Calculated properties

Within LAK, L12 PdCu3 (Pm-3m, #221) (remark: not checked against measurements) is found to have a combined area of the spin-up and spin-down Fermi surfaces of 37.8 Å⁻², an average Fermi velocity of 8.85 ×10⁵ m/s and a DOS at EF of 0.371 states/(eV atom).
Within LAK, orthorhombic Mo-Pt compound MoPt2 (Immm, #71) (remark: not checked against measurements; the lattice has imaginary phonons at 295 K in one or more functionals) is found to have a combined area of the spin-up and spin-down Fermi surfaces of 36.2 Å⁻², an average Fermi velocity of 6.45 ×10⁵ m/s and a DOS at EF of 0.591 states/(eV atom).
cubic Os-Al compound OsAl (Pm-3m, #221) was studied in r²SCAN (remark: not checked against measurements), where its combined area of the spin-up and spin-down Fermi surfaces equals 54.7 Å⁻², its average Fermi velocity equals 8.44 ×10⁵ m/s and its DOS at EF equals 0.621 states/(eV atom).
hcp Pb (P63/mmc) was studied in r²SCAN (remark: not checked against measurements; the lattice has imaginary phonons at 295 K in one or more functionals), where its combined area of the spin-up and spin-down Fermi surfaces equals 35.6 Å⁻², its average Fermi velocity equals 13.7 ×10⁵ m/s and its DOS at EF equals 0.525 states/(eV atom).
L12 Ag3In was studied in r²SCAN (remark: not checked against measurements), where its combined area of the spin-up and spin-down Fermi surfaces equals 33.5 Å⁻², its average Fermi velocity equals 13.7 ×10⁵ m/s and its DOS at EF equals 0.289 states/(eV atom).
orthorhombic Mg-Cu compound Mg2Cu (Fddd, #70) (with a the shortest axis and c the longest) was studied in r²SCAN (remark: not checked against measurements), where its combined area of the spin-up and spin-down Fermi surfaces equals 21.7 Å⁻², its average Fermi velocity equals 9.43 ×10⁵ m/s and its DOS at EF equals 0.276 states/(eV atom).
C15 ZrMo2 (Fd-3m, #227) was studied in r2SCAN + SOC (remark: not checked against measurements), where its combined area of the spin-up and spin-down Fermi surfaces equals 25.4 Å⁻², its average Fermi velocity equals 6.33 ×10⁵ m/s and its DOS at EF equals 0.503 states/(eV atom).
rock-salt SnP (Fm-3m) was studied in r²SCAN (remark: not checked against measurements), where its combined area of the spin-up and spin-down Fermi surfaces equals 33.3 Å⁻², its average Fermi velocity equals 14.6 ×10⁵ m/s and its DOS at EF equals 0.305 states/(eV atom).
Within TASK, orthorhombic copper disulphide (Pnnm, #58) (remark: not checked against measurements) is found to have a combined area of the spin-up and spin-down Fermi surfaces of 25.0 Å⁻², an average Fermi velocity of 6.34 ×10⁵ m/s and a DOS at EF of 0.409 states/(eV atom).
D022 Al3Hf (D022 structure) was studied in TASK (remark: not checked against measurements), where its combined area of the spin-up and spin-down Fermi surfaces equals 20.0 Å⁻², its average Fermi velocity equals 8.41 ×10⁵ m/s and its DOS at EF equals 0.269 states/(eV atom).
epsilon-Ti2N (P42/mnm) was studied in r2SCAN + SOC (remark: not checked against measurements), where its combined area of the spin-up and spin-down Fermi surfaces equals 23.7 Å⁻², its average Fermi velocity equals 4.09 ×10⁵ m/s and its DOS at EF equals 0.454 states/(eV atom).
Within HSE, hexagonal Zr-Cu-Ga compound ZrCuGa (P6_3/mmc, #194) (remark: not checked against measurements; the lattice has imaginary phonons at 295 K in one or more functionals) is found to have a combined area of the spin-up and spin-down Fermi surfaces of 25.0 Å⁻², an average Fermi velocity of 5.12 ×10⁵ m/s and a DOS at EF of 0.610 states/(eV atom).
CaF2-type cobalt disilicide was studied in GGA-PBEsol (remark: not checked against measurements), where its combined area of the spin-up and spin-down Fermi surfaces equals 33.2 Å⁻², its average Fermi velocity equals 7.87 ×10⁵ m/s and its DOS at EF equals 0.338 states/(eV atom).
Within RPBE, CaAg (Cmcm) (remark: not checked against measurements) is found to have a combined area of the spin-up and spin-down Fermi surfaces of 20.9 Å⁻², an average Fermi velocity of 6.86 ×10⁵ m/s and a DOS at EF of 0.657 states/(eV atom).
cubic Li-Pt compound LiPt7 (Fm-3m, #225) was studied in LAK (remark: not checked against measurements), where its combined area of the spin-up and spin-down Fermi surfaces equals 55.9 Å⁻², its average Fermi velocity equals 5.43 ×10⁵ m/s and its DOS at EF equals 1.16 states/(eV atom).
Within RPBE, tetragonal hafnium cobalt silicide (HfCo2Si2) (I4/mmm, #139) (remark: not checked against measurements) is found to have a combined area of the spin-up and spin-down Fermi surfaces of 24.1 Å⁻², an average Fermi velocity of 4.73 ×10⁵ m/s and a DOS at EF of 0.488 states/(eV atom).